compound; space group; case; functional; remark; magnetic moment [μB per atom]
cubic K2OsBr6; -; +2% uniaxial deformation along [111], cell otherwise fixed; GGA-PBEsol; -; 0.22
UAl3; Pm-3m; +1.5% uniaxial strain along [001]; HSE06; not the ground state; 0.70
Fe2Pt7; P-31m; +1.5% uniaxial deformation along [0001], cell otherwise fixed; BEEF-vdW; -; 0.97
KVSe2O8; C2/m; -; rMGGAC; -; 0.17
FePd6Co; P4/mmm; -; PBEsol+SOC; -; 0.89
Y2V2O7; Fd-3m; +0.75% biaxial strain in the (111) plane; r²SCAN; -; 0.18
Sr2MnGe2OS6; P-421m; spins alternating (100) planes; HISS; -; 0.00
AlB2-type CrB2; P6/mmm; -; HSE06; -; 0.77